DFT results

According to LDA, CrNi3Se4Tl2 (space group #115) has a mean density of states in a window of roughly ±0.2 eV centred on E_F of 0.955 states/eV per atom, a spin polarization P close to the Fermi level of 37.40 % and a maximum site-projected spin moment of 2.821 μ_B.